Simulation summary

When NbVN₂ (#44) is calculated with DFT-PBEsol, the formation enthalpy is -1.30 eV per atom.
When W₃NbC₄ (#38) is calculated with DFT-r2SCAN, the formation enthalpy is -0.23 eV per atom.